Computed values

Crystal  Symmetry  System  Functional  Remark  Substitution energy [eV]
chalcopyrite-type ZnSnSb2  -  Fe-for-Sn substitution (Fe_Sn), sublattice concentration 1/8  DFT-r2SCAN  -  1.5
Ga7AlN5As3  P3m1  Sn-for-Ga substitution (Sn_Ga) (next to 1 N), sublattice concentration 1/14  DFT-PBEsol  -  2.0
MgLa2YO  P4/mmm  F-for-O substitution (F_O), sublattice concentration 1/6  DFT-r2SCAN  -  0.9
Ga7Te10  R32  Cl substituting for Te (site 1 of 5), 1 in 20  DFT-PBEsol  -  -0.4
ScNiCu  I4mm  Pt substituting for Cu, 1 in 9  DFT-HSE06  -  -1.5
Ta3Al2C  P4132  Rh-for-Al substitution (Rh_Al), sublattice concentration 1/8  mBEEF  -  -1.3
Cd3In2GeO8  P1  Sb-for-Cd substitution (Sb_Cd) (site 1 of 3), sublattice concentration 1/6  DFT-PBEsol  doubtful  0.4
Zr2Ru3In  P4/mmm  Au substituting for Ru (next to 6 Ru and 8 Zr), 1 in 12  DFT (LDA)  doubtful: it includes the strain energy of another functional's geometry  0.1
Ba3SrNb2O9  P-3m1  Cs-for-Ba substitution (Cs_Ba) (12-fold site), sublattice concentration 1/9  DFT-PBEsol  -  4.8
NaPt3O4  Pm-3n  Pd substituting for Pt, 1 in 12  DFT-r2SCAN  -  0.0
Fe5Ge3  P63/mcm  In-for-Ge substitution (In_Ge), sublattice concentration 1/12  DFT-HSE06  doubtful: the cells may be in different spin or electronic states, so their differences needn't come from the stated change  -2.2
Ni2SiO4 spinel  -  Mg-for-Ni substitution (Mg_Ni), sublattice concentration 1/8  DFT-PBEsol  -  -4.7
Rh2Cu  P-3m1  Co-for-Cu substitution (Co_Cu), sublattice concentration 1/9  DFT-HSE06  doubtful: the cells may be in different spin or electronic states, so their differences needn't come from the stated change  -1.1
InGa3Al2N6  P31m  P substituting for N (next to 1 Al and 3 Ga), 1 in 18  DFT (LDA)  doubtful: it includes the strain energy of another functional's geometry  2.7
Sc2ZnO4 spinel  -  Cu-for-Zn substitution (Cu_Zn), sublattice concentration 1/4  DFT-HSE06  doubtful: it includes the strain energy of another functional's geometry  2.5
Pd8AuSn6  R-3  Pt-for-Pd substitution (Pt_Pd) (12-fold site), sublattice concentration 1/16  r2SCAN+SOC  doubtful: it includes the strain energy of another functional's geometry  0.3
Sr2CaCu2  P4/mbm  Cd-for-Ca substitution (Cd_Ca), sublattice concentration 1/6  DFT-r2SCAN  -  -0.3
La4PoTe3  Pm-3m  Bi substituting for Po, 1 in 4  PET-MAD-S 1.6 (machine-learned potential)  -  0.1
Ge7Si3  I-4m2  Sb substituting for Ge (site 3 of 4), 1 in 21  DFT-r2SCAN  -  1.2
Ge5Si  R32  C-for-Si substitution (C_Si), sublattice concentration 1/8  r2SCAN+SOC  doubtful: it includes the strain energy of another functional's geometry  2.0
BaMgSiS4  P21/m  Al-for-Mg substitution (Al_Mg), sublattice concentration 1/4  PBEsol+D3(BJ)  doubtful: it includes the strain energy of another functional's geometry  2.4
LaRhP  I41md  Cl-for-P substitution (Cl_P), sublattice concentration 1/10  DFT-r2SCAN  -  0.6
WMoS2Te2  R3m  Bi substituting for S (next to 3 Mo), 1 in 8  mBEEF  doubtful: it includes the strain energy of another functional's geometry  2.1
orthorhombic GeSe  -  Sn-for-Se substitution (Sn_Se), sublattice concentration 1/16  DFT (LDA)  doubtful: it includes the strain energy of another functional's geometry  1.7
Ba6PtAs2  P-1  Co-for-Pt substitution (Co_Pt), sublattice concentration 1/4  MACE-MPA-0 (machine-learned potential)  -  3.1
Mn  I-43m  substitutional Ag impurity (Ag_Mn) (site 4 of 4), sublattice concentration 1/29  DFT-PBEsol  doubtful: the cells may be in different spin or electronic states, so their differences needn't come from the stated change  2.7
Zr5Sb3Se  P63/mcm  P-for-Se substitution (P_Se), sublattice concentration 1/4  SOGGA  -  -0.5
HfPd2Cu  Pmmn  Zr substituting for Hf, 1 in 8  r2SCAN+SOC  doubtful: it includes the strain energy of another functional's geometry  0.1
In3Ga3As2Sb4  P3m1  Cd-for-In substitution (Cd_In) (site 1 of 3), sublattice concentration 1/9  MACE-MPA-0 (machine-learned potential)  -  0.2
Cu3AsS4  I-42m  Si-for-As substitution (Si_As), sublattice concentration 1/4  DFT-HSE06  doubtful: it includes the strain energy of another functional's geometry  -1.6
Fe2Al3Si  Fd-3m  Sn-for-Fe substitution (Sn_Fe), sublattice concentration 1/8  SCAN  doubtful: it includes the strain energy of another functional's geometry  3.5
MgPt6Pd  Fm-3m  Al-for-Mg substitution (Al_Mg), sublattice concentration 1/4  DFT-PBEsol  -  -0.2